DFT results

orthorhombic TiTaRuCo5 (Pmm2) | DFT (r2SCAN) | average DOS within approximately ±0.2 eV of the Fermi level 0.963 states/eV per atom
trigonal SnSi5C3Ge3 (P3m1) | revTPSS | average DOS within approximately ±0.4 eV of the Fermi level 0.133 states/eV per atom
tetragonal ordered Zn0.5Cd0.5Te (P-4m2) | HSE06@PBE | theoretical electronic band gap 1.6 eV
NiAs-type chromium(II) telluride | DFT (PBEsol) | cell parameter a 4.032 angstrom | unit cell dimension c 5.926 angstrom | crystallographic density Dx 7.148 g/cm^3 | nearest-neighbor distance averaged over all atoms 2.759 angstrom | minimum first-shell distance around Cr 2.759 angstrom | longest Cr–X distance (X = first-shell neighbor) 2.963 angstrom; vs expt.: a = 3.96, c = 6.16 Å (NiAs type, composition may deviate from nominal)
CdSiN2 (R3m) | DFT (LDA) | E_form -0.6 eV atom⁻¹
tetragonal ordered Mg0.5Zn0.5SiSb2 (I-4) | DFT (PBEsol) | crystallographic density Dx 4.591 g/cm^3 | nearest-neighbor distance averaged over all atoms 2.619 angstrom | cell parameter a 6.188 angstrom | unit cell dimension c 11.95 angstrom | average distance from the Si site to its 4 nearest neighbors 2.595 angstrom
rutile vanadium(IV) oxide (P42/mnm) | MACE-MPA-0 (machine-learned potential) | lowest q = 0 optical phonon frequency ν_opt (minus sign if imaginary) 89.44 cm^-1
monoclinic Cd3S2Se (Cm), -2.25% biaxial (100) strain at constant perpendicular cell length | Stillinger-Weber (force field) | E(ε) − E(0) 11.88 meV atom⁻¹ | average in-plane stress (σxx + σyy)/2 (tensile > 0) -3.419 GPa
orthorhombic PtNiAgCu5 (Pmm2), uniaxial strain ε = -0.75% along [001] | DFT (PBEsol) | longest Ag–X distance (X = first-shell neighbor) 2.737 angstrom | ⟨ε⊥⟩ 0.321 %
rhombohedral ordered InGa0.5Al0.5O3 (R3), (11-20)-plane biaxial strain: +0.75% | PBE+D3 | theoretical direct gap Eg,dir 2.126 eV
monoclinic NiPt (P2), uniaxial strain ε = +0.8% along [001] | DFT (PBE) | theoretical electronic band gap 0.0 eV; vs expt.: unstrained Pt0.5Ni0.5 (alloy, disordered fcc, Fm-3m): band gap 0 eV (a metal, no gap)
cubic Rb2WCl6 (Fm-3m) | DFT (PBEsol) | average DOS within approximately ±0.2 eV of the Fermi level 1.147 states/eV per atom | Hill shear modulus 8.34 GPa | Hill-averaged Young's modulus 21.17 GPa | c11 23.08 GPa | c12 11.33 GPa | c44 10.55 GPa
orthorhombic Ag3Cd (Pnnm), (100)-plane biaxial strain: -1% | PW91 | theoretical electronic band gap 0.0 eV
Y2PCl3 (P4/mmm), +2% uniaxial strain along [110] | DFT (PBEsol) | cell parameter a 5.504 angstrom | unit cell dimension c 5.228 angstrom | crystallographic density Dx 3.306 g/cm^3 | nearest-neighbor distance averaged over all atoms 2.660 angstrom | minimum first-shell distance around Y 2.614 angstrom | longest Y–X distance (X = first-shell neighbor) 2.752 angstrom
monoclinic Ta3VO10 (Pm), (001)-plane biaxial strain: -0.8% | DFT (r2SCAN) | cell parameter a 3.865 angstrom | b-axis length 3.760 angstrom | unit cell dimension c 12.81 angstrom | crystallographic density Dx 6.722 g/cm^3 | nearest-neighbor distance averaged over all atoms 1.861 angstrom | minimum first-shell distance around V 1.606 angstrom
trigonal Sc2Ti5Ni21 (P-3m1) | DFT (PBE) | net spin moment 0.0 μB per atom